With r2SCAN+U, we obtain for the (110) facet of Fe2O(O2)2 in I422 a surface energy γ of 0.5 J/m². Calculations on the (10-12) surface of AuZn in P31m with r2SCAN (remark: perhaps lowered by a distortion) yield a surface energy γ of 0.9 J/m². Calculations on the (10-14) facet of Ge2V3S6 in R-3 with r2SCAN (remark: perhaps lowered by a distortion) yield a surface energy γ of 0.8 J/m². Calculations on the (001) surface of Y3CuTe5 in Cmcm with r2SCAN yield a surface energy γ of 0.4 J/m². Calculations on the (103) facet of Ni5Pd2Cu in P4/mmm with PBEsol yield a surface energy γ of 2.0 J/m². Calculations on the (110) facet of BiGaO3 in Cm with r2SCAN yield a surface energy γ of 0.8 J/m². Calculations on the (100) surface of Ti5CrIn2 in I4/mcm with r2SCAN yield a surface energy γ of 1.8 J/m². Calculations on the (111) surface of Cu2GeSb2S6 in Cm with r2SCAN+rVV10 (remark: perhaps lowered by a distortion) yield a surface energy γ of 0.4 J/m². With r2SCAN, we obtain for the (110) facet of MgCu in Pm-3m a surface energy γ of 1.1 J/m². Calculations on the (100) surface of rock-salt LiBr in Fm-3m with r2SCAN yield a surface energy γ of 0.2 J/m². Calculations on the (11-2) facet of Cd4TlBiAs4 in P2/m with r2SCAN (remark: perhaps lowered by a distortion) yield a surface energy γ of 0.3 J/m². Calculations on the (01-12) facet of ScHf2Ni9 in R-3m (spin-unpolarized) with PBEsol yield a surface energy γ of 2.4 J/m². With r2SCAN, we obtain for the (001) surface of Ti2GeSi3 in C2221 a surface energy γ of 1.9 J/m². With r2SCAN, we obtain for the (101) facet of FeO(O2) in Imma a surface energy γ of 0.1 J/m². Calculations on the (11-1) facet of chondrodite (Mg5Si2O8F2) with r2SCAN yield a surface energy γ of 1.4 J/m². Calculations on the (12-32) facet of NiTi6N7 in R-3 with r2SCAN yield a surface energy γ of 1.4 J/m². With r2SCAN, we obtain for the (100) facet of Bi2FeO5 in P1 a surface energy γ of 0.5 J/m². Calculations on the (310) facet of cubic trihafnium tetranitride in I-43d with r2SCAN yield a surface energy γ of 2.3 J/m². With r2SCAN, we obtain for the (201) surface of BeB9O13(OH)3 in P1 a surface energy γ of 0.6 J/m². Calculations on the (001) surface of Ba10Ni5O17 in Immm with r2SCAN yield a surface energy γ of 0.4 J/m². With r2SCAN+rVV10, we obtain for the (110) facet of silicon(IV) oxide (SiO2) in I-43m a surface energy γ of 1.6 J/m². When SiO2 (amorphous) is measured, the mean surface energy is 0.26 J/m² (296 K, total surface energy, anhydrous, heat of solution). With r2SCAN, we obtain for the (100) facet of CuNbPtS4 in I-4 a surface energy γ of 0.5 J/m². With r2SCAN+rVV10, we obtain for the (101) surface of Ag2FeSbC2O4F12 in Cm (remark: may be polar) a surface energy γ of 0.3 J/m². Calculations on the (100) facet of ordered Hf0.5Ti0.5 in Pm-3m with PBEsol yield a surface energy γ of 1.8 J/m².